DFT results

1. (0001) face of ruthenium with atomic oxygen adsorbed in one of every four hcp hollows (2×2 periodicity), MoO2Cl2 adsorbed on a full inhibitor layer of aniline (bound by aniline → C6H6N* + ½ H2; 4.0 per nm²), 1.76 nm² cell: r2SCAN+rVV10 shortest distance from the molecule's Mo to an inhibitor's H 2.99 Å, vertical distance of the precursor's Mo above the undisturbed layer's highest heavy atom 0.6 Å, total Bader charge of the adsorbed molecule -0.35 e
2. bare TiN(100) slab, reaction Mn(EtCp)2 → C14H17Mn* + H* (by C-H scission, on the surface's metal atoms; Mn(EtCp)2 = bis(ethylcyclopentadienyl)manganese), 1.16 nm² cell: optB88-vdW//r2SCAN+rVV10 (remark: r2SCAN+rVV10 missed its lab check on barriers; crowded by its periodic images; the adsorbed molecule has a nearly broken bond) reaction barrier from the adsorbed state -0.12 eV
3. amorphous HfO2 with 6.7 OH per nm², reaction O-H* + HfCp(NMe2)3 → O-Hf(C5H5)(NMe2)2* + HNMe2 (HfCp(NMe2)3 = (cyclopentadienyl)tris(dimethylamido)hafnium) at a full inhibitor layer of 1-hexyne (bound by BuCCH + OH* → C6H9* + H2O; 5.0 per nm²), less one molecule per cell,, 1.19 nm² cell, gas at 10 Pa: transition-state theory on optB88-vdW//r2SCAN+rVV10 (remark: not checked against measurements; from a constrained structure, not a true saddle; one patch of a glass that a learned potential made; with estimated vibrations) Arrhenius activation energy referenced to the adsorbed state at 250 °C 3.66 eV, lg(k/s⁻¹) for the reaction starting from the adsorbed state, 250 °C -27.2, lg of the reactive collision probability at the surface at 250 °C -36.3
4. dried amorphous SiO2, with strained, exposed Si and 1.4 free OH per nm², reaction Ru(EtCp)2 → RuC14H17* + H* (Ru(EtCp)2 = bis(ethylcyclopentadienyl)ruthenium) at a full inhibitor layer of aniline (bound by aniline → C6H6N* + H*; 1.4 per nm²), less one molecule per cell,, 1.45 nm² cell: HSE06-D3(BJ)//r2SCAN+rVV10 (remark: not checked against measurements; an unconfirmed saddle; one patch of a glass that a learned potential made; the slab has a lower form) ΔE‡ relative to the separated reactants -0.44 eV
5. W (110), bare, reaction HfI4 → HfI4* (between the inhibitors) at a full inhibitor layer of (dimethylamino)trimethylsilane (bound by SiMe3(NMe2) → SiC5H14N* + ½ H2; 2.0 per nm²), 1.48 nm² cell, gas at 10 Pa: transition-state theory on optB88-vdW//r2SCAN+rVV10 (remark: not checked against measurements; from a constrained structure, not a true saddle; other bonds change too; the inhibitors move aside, over an unknown barrier; the top may be a constrained point on the way into the layer; with estimated vibrations) log₁₀ of the net reaction rate per surface site (s⁻¹) at 250 °C, side reactions ignored 2.3, log₁₀ of the net reaction rate per surface site (s⁻¹) at 350 °C, side reactions ignored 1.7
6. Rh (111), bare, reaction Hf(NMe2)4 → C8H23HfN4* + H* (by C-H scission; Hf(NMe2)4 = tetrakis(dimethylamido)hafnium) at a full inhibitor layer of butanethiol (bound by BuSH → C4H9S* + ½ H2; 7.0 per nm²), less one molecule per cell,, 0.99 nm² cell, gas at 10 Pa: transition-state theory on r2SCAN+rVV10 (remark: not checked against measurements; a surface atom is drawn up, over an unknown barrier; from a constrained structure, not a true saddle; r2SCAN+rVV10's magnetism here may be an artefact; the reference layer relaxed to a lower form; with estimated vibrations) log10 of the frequency factor for reaction of the adsorbed molecule in s⁻¹ at 250 °C 8.5, lg(k/s⁻¹) for the reaction starting from the adsorbed state, 250 °C -30.1
7. bare Cu(111), bis(N,N'-diisopropylacetamidinato)manganese adsorbed, 1.48 nm² cell: r2SCAN+rVV10 (remark: crowded by its periodic images; the adsorbed molecule has a nearly broken bond) non-dissociative adsorption energy (negative if bound) -2.41 eV
8. a-Si3N4 surface at coverages of 4.3 nm⁻² for F and 4.3 nm⁻² for NH, bis(ethylcyclopentadienyl)ruthenium adsorbed, 1.16 nm² cell: transition-state theory on rev-vdW-DF2//r2SCAN+rVV10 (remark: not checked against measurements; crowded by its periodic images; one patch of a glass that a learned potential made; the slab has a lower form) Arrhenius activation energy for molecular desorption (250 °C) 0.66 eV, log10 k_des (k_des in s⁻¹) for desorption of the intact molecule at 150 °C 9.5, log10 k_des (k_des in s⁻¹) for desorption of the intact molecule at 250 °C 11.0, log10 k_des (k_des in s⁻¹) for desorption of the intact molecule at 350 °C 12.0, log10 k_des (k_des in s⁻¹) for desorption of the intact molecule at 450 °C 12.7
9. Si(100)-(2×1) surface with one NH2 and one H per dimer and all NH2 groups aligned on one side of the row, reaction Si-H* + MoOCl4 → Si-Cl* + MoHOCl3, 1.18 nm² cell, gas at 10 Pa: transition-state theory on r2SCAN+rVV10 (remark: this method missed its lab check on sticking probabilities; an electron probably moves on adsorption; with estimated vibrations) log10 of the frequency factor for reaction of the adsorbed molecule in s⁻¹ at 250 °C 13.2, lg(k/s⁻¹) for the reaction starting from the adsorbed state, 250 °C 4.3
10. disordered RuO2 layer on Ru(0001), with 3.8 OH per nm² (a model of ruthenium's native oxide), reaction Ru(tmm)(CO)3 → Ru(tmm)(CO)2* + CO (Ru(tmm)(CO)3 = tricarbonyl(trimethylenemethane)ruthenium) at a full inhibitor layer of butylphosphonic acid (bound by BuPO3H2 + OH* → PC4H10O3* + H2O; 3.8 per nm²), less one molecule per cell,, 1.57 nm² cell: r2SCAN+rVV10 (remark: not checked against measurements; from a constrained structure, not a true saddle; its electronic state is in doubt; one patch of a glass that a learned potential made; the reference layer relaxed to a lower form) ΔE‡ relative to the separated reactants 2.95 eV, E_TS(inhibited) − E_TS(uninhibited), each at its best site 2.63 eV
11. non-crystalline Al2O3 with an areal fluorine density of 7.2 atoms nm⁻², reaction Ru(dmbd)(CO)3 → Ru(dmbd)(CO)2* + CO (Ru(dmbd)(CO)3 = tricarbonyl(2,3-dimethylbutadiene)ruthenium), 1.11 nm² cell: rev-vdW-DF2//r2SCAN+rVV10 (remark: not checked against measurements; one patch of a glass that a learned potential made; the slab has a lower form) adsorbed-product state energy with respect to the isolated reactants 0.38 eV, reaction energy from the separated reactants to the separated products 0.54 eV, gaseous product desorption energy 0.16 eV
12. Mo (110), bare, reaction Mo(CO)6 → Mo(CO)5* + CO* at a full inhibitor layer of (dimethylamino)trimethylsilane (bound by SiMe3(NMe2) → SiC5H14N* + ½ H2; 2.0 per nm²), 1.54 nm² cell, gas at 10 Pa: transition-state theory on r2SCAN+rVV10 (remark: not checked against measurements; from a constrained structure, not a true saddle; the inhibitors move aside, over an unknown barrier; the rate leaves out the wait in a deeper state, so may be far too fast; the top may be a constrained point on the way into the layer; with estimated vibrations) log10 of the reverse rate constant in s⁻¹ at 250 °C -31.1, lg of the reactive collision probability at the surface at 250 °C -9.2
13. amorphous MoO3 with 4.1 OH per nm² (a model of molybdenum's native oxide), carrying the product of MoOCl4 → MoOCl3* + Cl*, reaction MoOCl3* + H2 → MoHOCl2* + HCl, 1.46 nm² cell: optB88-vdW//r2SCAN+rVV10 (remark: not checked against measurements; one patch of a glass that a learned potential made; the precursor's own reaction is doubtful) adsorbed-product state energy with respect to the isolated reactants 1.08 eV, reaction energy from the separated reactants to the separated products 0.98 eV
14. bare cubic-phase TaN(100) with a distortion, reaction C4H12NSi* → CH3* + C3H9NSi* at a full inhibitor layer of bis(dimethylamino)dimethylsilane (bound by SiMe2(NMe2)2 → SiC4H12N* + C2H6N*; 1.3 per nm²), 1.54 nm² cell: transition-state theory on optB88-vdW//r2SCAN+rVV10 (remark: r2SCAN+rVV10 missed its lab check on layers' densities and losses; a structure isn't fully relaxed; faster ways of decomposing weren't searched; its electronic state is in doubt; the ideal slab's distortion is peculiar to this cell; the product can fall back, so it assumes a further step that takes 1 s; the products may lie far above their lowest places; with estimated vibrations) log₁₀ of the net reaction rate per surface site (s⁻¹) at 150 °C, side reactions ignored -5.5, log₁₀ of the net reaction rate per surface site (s⁻¹) at 250 °C, side reactions ignored -4.4, log₁₀ of the net reaction rate per surface site (s⁻¹) at 350 °C, side reactions ignored -3.8, log₁₀ of the net reaction rate per surface site (s⁻¹) at 450 °C, side reactions ignored -3.4
15. bare NiAl(110) slab, MoO2Cl2 adsorbed on a full inhibitor layer of butanethiol (bound by BuSH → C4H9S* + ½ H2; 6.5 per nm²), less one molecule per cell,, 0.92 nm² cell: transition-state theory on rev-vdW-DF2//r2SCAN+rVV10 (remark: not checked against measurements; it binds more strongly between the inhibitors; the adsorbed precursor is ionized, so this holds only at about one per cell; the reference layer relaxed to a lower form; with estimated vibrations) Arrhenius activation energy for molecular desorption (400 °C) 0.60 eV, log10 k_des (k_des in s⁻¹) for desorption of the intact molecule at 250 °C 10.6, log10 k_des (k_des in s⁻¹) for desorption of the intact molecule at 400 °C 11.9, log10 k_des (k_des in s⁻¹) for desorption of the intact molecule at 550 °C 12.7